Simulation summary

[revPBE+D3] SnSb2Te4, ultrathin sheet: electron affinity χ = 3.93 eV
[revTPSS] WMoO6, sheet, +1% uniaxial strain along a shortest lattice vector (remark: doubtful): electron affinity χ = 6.87 eV
[HSE06@PBE] In2GaSe3 (indium gallium selenide), ultrathin sheet, uniaxial strain of -1% parallel to the shortest primitive vector: electron affinity χ = 3.80 eV
[HSE06] ordered W0.5Mo0.5Te2, ultrathin sheet: electron affinity χ = 3.57 eV
[LAK] ordered MoS0.5Se1.5, ultrathin sheet, uniaxial strain of +3% parallel to the shortest primitive vector (remark: doubtful): electron affinity χ = 3.84 eV
[HSEsol] InSbSe3, ultrathin sheet, fixed BiSbSe3 cell (remark: doubtful): electron affinity χ = 5.29 eV
[r²SCAN] GeSb2Se4, ultrathin sheet (remark: doubtful): electron affinity χ = 5.66 eV
[HSE06@PBE] Ga4Se3S, sheet (remark: doubtful): electron affinity χ = 3.41 eV